{"formula": "rhombohedral Cu₂MgSn₃S₈", "sg": "R-3m, no. 166", "xc": "DFT (r2SCAN)", "atomic volume [Å³/atom]": 20}